compound & space group & case & theory & remark & result \\
\hline
HfSSe & Pmn2$_{1}$, orthorhombic & - & rev-vdW-DF2 & doubtful: it includes the strain energy of another functional's geometry & enthalpy of formation -1.5 eV atom⁻¹ \\
Cu$_{5}$Pd & R32, rhombohedral & - & DFT-r2SCAN & without LO-TO splitting & highest-frequency Γ mode without LO–TO splitting 250 1/cm \\
OsTlOCl4 & C2/m & +2% biaxial strain in the (100) plane & DFT-PBEsol & - & computed E$_{g}$ 0.0 eV \\
HfNiZn$_{2}$ & F$\bar{4}$3m, cubic & - & TM & - & enthalpy of formation -0.3 eV atom⁻¹ \\